Calculated properties

According to DFT-PBEsol, a neutral Ba vacancy in BaPt2Al2 (P4/nmm) (30-atom cell, from the pure elements) has a formation enthalpy of 3.09 eV. According to HSE12s, Nb10Ge7 (P-31m) has a density of states N(E) averaged over approximately E_F ± 0.4 eV of 0.422 states/eV per atom. According to PET-OMat-S (machine-learned potential), the Hf5C4N (010) surface (Immm) (slab thickness = 6.9 Å) has a surface energy of 1.67 J/m². According to hybrid DFT (HSE06), the ZrHf4C5 (001) surface (I4/m) (slab thickness = 9.2 Å) has a theoretical band gap of 0.00 eV.